First-principles data

InGa3P2Sb2 [Cmm2], +1.5% uniaxial strain along [100] by N12 -> strain energy 1.279 meV atom⁻¹, axial stress under uniaxial loading (tensile positive) 1.285 GPa
tetragonal WK$_{4}$O$_{5}$ [I4], (110) in-plane biaxial strain of +1% by r²SCAN -> strain energy 0.469 meV atom⁻¹, half-trace of the in-plane stress tensor (compression negative) 0.371 GPa
paramelaconite (Cu$_{4}$O$_{3}$), (110) in-plane biaxial strain of -0.8% by GGA-PBEsol (remark: doubtful) -> strain energy 0.459 meV atom⁻¹, half-trace of the in-plane stress tensor (compression negative) -0.782 GPa
L10 IrTi, -1.6% uniaxial strain parallel to [001] by GGA-PBEsol (remark: doubtful) -> strain energy 3.512 meV atom⁻¹
Ni2AuIn [P4/mmm], +1.5% biaxial strain in the (100) plane, other dimensions held by MACE-MPA-0 (machine-learned potential) -> strain energy 6.066 meV atom⁻¹, half-trace of the in-plane stress tensor (compression negative) 4.202 GPa
orthorhombic ordered Mg$_{0.75}$Cd$_{0.25}$F$_{2}$ [Cmmm], (100) in-plane biaxial strain of +1.5% by PET-OMat-S (machine-learned potential) -> strain energy 3.410 meV atom⁻¹, half-trace of the in-plane stress tensor (compression negative) 2.797 GPa
Cd4HgO5 [C2/m], +2.4% biaxial strain in the (001) plane by SevenNet-0 (machine-learned potential) -> strain energy 6.136 meV atom⁻¹, half-trace of the in-plane stress tensor (compression negative) 2.575 GPa
rhombohedral ScY$_{3}$O$_{6}$ [R$\bar{3}$], (10$\bar{1}$0) in-plane biaxial strain of +2.25% by PET-OMAD-S (machine-learned potential) -> strain energy 11.01 meV atom⁻¹, half-trace of the in-plane stress tensor (compression negative) 5.557 GPa
hexagonal Li$_{2}$Ba$_{2}$SbBi [P$\bar{6}$m2], +4.5% [0001]/[11$\bar{2}$0] shear strain by PET-MAD-S 1.6 (machine-learned potential) -> strain energy 4.915 meV atom⁻¹, shear component of the stress tensor 1.062 GPa
CIF3 [Cmc21], +1.5% biaxial strain in the (010) plane by PBEsol+D3 -> strain energy 0.480 meV atom⁻¹, half-trace of the in-plane stress tensor (compression negative) 0.234 GPa
SrCaZnP2 [Cmc21], -2% biaxial strain in the (001) plane by PET-OMat-S+D3(BJ) (machine-learned potential) -> strain energy 6.932 meV atom⁻¹, half-trace of the in-plane stress tensor (compression negative) -2.468 GPa
monoclinic Na$_{6}$AsPS$_{8}$ [Pm], -1% uniaxial strain parallel to [001] by r²SCAN -> strain energy -0.035 meV atom⁻¹, axial stress under uniaxial loading (tensile positive) -0.087 GPa